First-principles data

* MoSe2 (space group P-6m2), at 2 GPa: evGW0@PBEsol calculated smallest valence-to-conduction band gap at the same k-point 1.977 eV, median photon energy hν for optical transitions 4.406 eV; vs lab value: MoSe2 (2H, P63/mmc) at ambient pressure: smallest direct gap 1.69 eV (single crystal, 77 K, A exciton series limit, E perpendicular to c, exciton absorption series)
* Cu2O (space group Pn-3m), +4.5% shear strain between [110] and [001]: r2SCAN meta-GGA calculated smallest valence-to-conduction band gap at the same k-point 0.754 eV; vs lab value: unstrained Cu2O (Pn-3m): band gap 2.1 eV (298 K)